First-principles data

1. TaPt6Ga in P4/mmm: r2SCAN meta-GGA average DOS within approximately ±0.2 eV of the Fermi level 0.187 states/eV per atom, modulus of rigidity (Hill average) 94.46 GPa, E_VRH 252.0 GPa, elastic stiffness coefficient c11 357.3 GPa, elastic stiffness coefficient c12 205.6 GPa, elastic stiffness coefficient c13 200.8 GPa
2. Fe5Ni2 intermetallic in C2/m, no. 12: DFT (PBEsol) average DOS within approximately ±0.2 eV of the Fermi level 1.020 states/eV per atom, spin polarisation in the vicinity of the Fermi level -34.39 %, largest atomic spin magnetic moment 2.559 μ_B
3. gold indium gallium telluride Au2InGaTe4 in I-42m, no. 121: r2SCAN meta-GGA average DOS within approximately ±0.2 eV of the Fermi level 0.040 states/eV per atom
4. scandium hafnium oxide Sc2HfO in P6_3/mmc, no. 194: DFT (PBEsol) average DOS within approximately ±0.2 eV of the Fermi level 0.780 states/eV per atom
5. Al4NP2Sb in P3m1: r2SCAN meta-GGA average DOS within approximately ±0.2 eV of the Fermi level 0.080 states/eV per atom
6. titanium molybdenum rhenium sulfide TiMoReS6 in P3m1, no. 156: PBEsol+SOC average DOS within approximately ±0.2 eV of the Fermi level 0.472 states/eV per atom, largest atomic spin magnetic moment 0.186 μ_B, highest atom-resolved orbital moment m_L in absolute value 0.088 μ_B
7. SmMnGe in P4/nmm: DFT (PBEsol) average DOS within approximately ±0.2 eV of the Fermi level 3.376 states/eV per atom, spin polarisation in the vicinity of the Fermi level 66.85 %, largest atomic spin magnetic moment 5.619 μ_B
8. B2 PbTe: BEEF-vdW average DOS within approximately ±0.2 eV of the Fermi level 0.601 states/eV per atom, mean Fermi velocity ⟨v_F⟩ 5.414 10⁵ m/s
9. AuPbBi intermetallic in P3m1, no. 156: TM average DOS within approximately ±0.2 eV of the Fermi level 0.436 states/eV per atom, mean Fermi velocity ⟨v_F⟩ 8.662 10⁵ m/s
10. strontium palladium copper germanide SrPdCuGe2 in I-4m2, no. 119: HSE06 hybrid DFT average DOS within approximately ±0.2 eV of the Fermi level 0.361 states/eV per atom
11. hafnium tantalum germanide Hf2TaGe6 in C222, no. 21: r2SCAN+SOC average DOS within approximately ±0.2 eV of the Fermi level 0.266 states/eV per atom
12. hafnium zirconium vanadium nitride HfZrVN2 in Cm, no. 8: SOGGA average DOS within approximately ±0.2 eV of the Fermi level 0.395 states/eV per atom
13. Ni7Cu2 intermetallic in C2/m, no. 12, cell parameters taken from Pd7Cu2: DFT (PBEsol) average DOS within approximately ±0.2 eV of the Fermi level 1.915 states/eV per atom, spin polarisation in the vicinity of the Fermi level -78.52 %, largest atomic spin magnetic moment 0.682 μ_B
14. double perovskite Sr2TiMoO6 in Fm-3m, no. 225: LAK average DOS within approximately ±0.2 eV of the Fermi level 0.368 states/eV per atom
15. Fe7Co intermetallic in Pmmm, no. 47: OFR2 average DOS within approximately ±0.2 eV of the Fermi level 0.732 states/eV per atom, spin polarisation in the vicinity of the Fermi level 10.98 %, largest atomic spin magnetic moment 2.653 μ_B
16. Zr3Ir2Cu intermetallic in Cmmm, no. 65, uniaxial strain ∥ [001]: -4.5%, transverse dimensions constant: DFT (PBEsol) average DOS within approximately ±0.2 eV of the Fermi level 0.680 states/eV per atom, uniaxial normal stress (compression negative) -10.52 GPa
17. Ca2IrNi3P4 in P-4m2, at 16 GPa: r2SCAN meta-GGA average DOS within approximately ±0.2 eV of the Fermi level 0.442 states/eV per atom
18. Sc4InSeS2 in P2/m: WC average DOS within approximately ±0.2 eV of the Fermi level 0.497 states/eV per atom
19. Ni3In2 intermetallic in P-3m1, no. 164: DFT (PBEsol) average DOS within approximately ±0.2 eV of the Fermi level 0.821 states/eV per atom
20. iron aluminum silicide FeAlSi2 in Cmcm, no. 63, +1.5% strain applied along the [001] axis: TPSS average DOS within approximately ±0.2 eV of the Fermi level 0.354 states/eV per atom
21. Ti5MoCu4 intermetallic in P4/mmm, no. 123, cell parameters taken from Ti5MoRu4: HSE06 hybrid DFT average DOS within approximately ±0.2 eV of the Fermi level 0.543 states/eV per atom, spin polarisation in the vicinity of the Fermi level -7.84 %, largest atomic spin magnetic moment 0.998 μ_B
22. Y4Zn3In intermetallic in R-3m, no. 166, +1% (11-20) biaxial strain: DFT (PBEsol) average DOS within approximately ±0.2 eV of the Fermi level 0.939 states/eV per atom, energy relative to the unstrained structure 1.626 meV atom⁻¹, average in-plane stress (tensile positive) 1.298 GPa
23. iron sulfide FeS in P6_3/mmc, no. 194: r2SCAN+SOC average DOS within approximately ±0.2 eV of the Fermi level 0.818 states/eV per atom
24. Nb2Ru5 intermetallic in R-3m, no. 166: DFT (PBEsol) average DOS within approximately ±0.2 eV of the Fermi level 1.254 states/eV per atom, modulus of rigidity (Hill average) 63.89 GPa, E_VRH 177.8 GPa, elastic stiffness coefficient c11 440.1 GPa, elastic stiffness coefficient c12 212.4 GPa, elastic stiffness coefficient c13 170.3 GPa